DFT results

β-silicon nitride in P63/m, -1% (10-10) biaxial strain by GGA-PBE => CBM effective mass 0.50 m_e [lab value: Si3N4 (amorphous): electron mass 0.5 m_e (film, approximate value)]
W2MoS5Se, nanosheet by HSE06@PBE (remark: doubtful) => VBM depth below vacuum 6.00 eV